Calculated properties

| crystal | system | method | remark | ¹H a_iso [MHz] | ¹H HFCC (smallest-magnitude principal component) [MHz] | ¹H A-tensor principal value (middle by absolute value) [MHz] | principal hyperfine parameter A_ii of ¹H (largest in magnitude) [MHz] |
|---|---|---|---|---|---|---|---|
| amorphous InGaZnO4 of low density (5.24 g/cm³) | H atom (neighbours Zn at 1.72 Å (which has 3 O), In at 1.91 Å (3 O); nearest O at 2.70 and 2.79 Å) at an O vacancy holding one H (charge 0; as H on metal; the missing O was bonded to 1 In, 1 Ga and 1 Zn; nearest metals In at 1.5 Å, Ga at 1.8 Å, Zn at 2.2 Å, Zn at 3.4 Å and Zn at 3.5 Å) | HSE06 on r²SCAN geometries | not checked against measurements; a learned potential made the glass; this form is never the stable one in HSE06 | 335 | 332 | 334 | 338 |